{"formula": "2H-AlN", "case": "S-Mg pair (SN–MgAl), charge +1, spin 1/2, about Cs symmetry, nucleus: S with 3 Al at 2.19 to 2.22 Å and 1 Mg at 2.35 Å, part of the defect, 3.16 Å from the atom with the most spin", "xc": "HSE06", "remark": "the isotropic part lacks core polarization", "isotropic ³³S hyperfine constant [MHz]": 9.53, "³³S axial hyperfine coupling constant b (where A∥ = a + 2b) [MHz]": 6.23}